Computed values

Na6OTe2 in P-3m1 / GW (G₀W₀@PBEsol) / calculated band gap 2.60 eV
CuLuO₂ in R3̄m, rhombohedral / hybrid DFT (HSE06) / calculated band gap 3.86 eV